Compound; Space group; Case; Theory; Remark; Formation energy [eV per atom]; lab value
MnCoGe; #194; -; DFT (LDA); -; -0.20; -
La2CoNiCu2Si4; #11; 2/2 superlattice; DFT-r2SCAN; -; -0.65; -
MgGeP2 (magnesium germanium phosphide); #160; -; RPA@r2SCAN; -; -0.25; -
Ta3W3Au2; #155; 1/1 superlattice; DFT-HSE06; -; 0.19; -
LaAu4Ag; #216; -; DFT-HSE06; -; -0.49; -
LaCuAuGaGe; #115; 2/2 superlattice; PET-MAD-S 1.6 (machine-learned potential); -; -0.61; -
Zr2Si; P4/nmm; -; DFT-r2SCAN; -; -0.71; Zr2Si (I4/mcm): formation enthalpy = -210 kJ/mol, or -0.724 eV/atom (298 K)
NbAg; #67; -; vdW-DF2; doubtful: it includes the strain energy of another functional's geometry; 0.17; -
HfZrCN; #187; 2/2 superlattice; vdW-DF; doubtful: it includes the strain energy of another functional's geometry; -1.48; -
Mo2Ni3Pt3; R-3m; 2 + 2 superlattice; SCAN+rVV10; doubtful: it includes the strain energy of another functional's geometry; -0.03; -
LaPrFe2Ge6; #31; 2/2 superlattice; DFT-PBEsol; -; -0.59; -
A15 trichromium silicide; -; -; PET-OMat-S (machine-learned potential); -; -0.34; formation enthalpy = -30 kcal/mol (298 K)
K2NbCl2Br4; C2/m; -; SevenNet-0 (machine-learned potential); -; -1.52; -
Fe2Co2PtNi; #183; 1/1 superlattice; r2SCAN-L; doubtful: it includes the strain energy of another functional's geometry; 0.01; -
NbMoW6; Pmmm; 1 + 1 superlattice; PET-OMat-S (machine-learned potential); -; -0.03; -
PdSe2; Pa-3; -; DFT-r2SCAN; -; -0.28; -
AgAlGaS3Br; #8; 1/1 superlattice; DFT-HSE06; -; -0.88; -
LaTaO4; P2/c; -; DFT-PBEsol; -; -3.34; -
ZnSiSbAs; C2; 3 + 3 superlattice; DFT (LDA); doubtful: it includes the strain energy of another functional's geometry; -0.03; -
Hf4Ir3Rh3; #65; 1/1 superlattice; TM; doubtful: it includes the strain energy of another functional's geometry; -0.72; -
CoN (cobalt mononitride); #216; -; SevenNet-0 (machine-learned potential); -; 0.08; -
AgCuGa2Se2Te2; C2; -; DFT-PBEsol; -; -0.31; -
Sc2Hf4AsP; #12; 2/2 superlattice; DFT-r2SCAN; -; -0.77; -
VAgAu; #12; 2/2 superlattice; DFT-PBEsol; -; 0.13; -
Hf2Pd2Ni2ZnGa; P-4m2; 2 + 2 superlattice; DFT-r2SCAN; -; -0.58; -
CeSeBr; #129; -; DFT-r2SCAN; -; -2.09; -
NbWFe2Co8; P-4m2; 2 + 2 superlattice; DFT-PBEsol; -; -0.03; -
MnVRh2; #123; 4/4 superlattice; DFT-PBEsol; -; -0.19; -
InGaAl2Sb2As2; P2; 1 + 1 superlattice; DFT-HSE06; doubtful: it includes the strain energy of another functional's geometry; 0.00; -
Ti2Si; P4/nmm; -; PET-MAD-S 1.6 (machine-learned potential); -; -0.67; -
MgHf2; R-3m; -; RPA@r2SCAN; -; 0.04; -
Pd3CuAgSb; #47; 1/1 superlattice; mBEEF; doubtful: it includes the strain energy of another functional's geometry; -0.28; -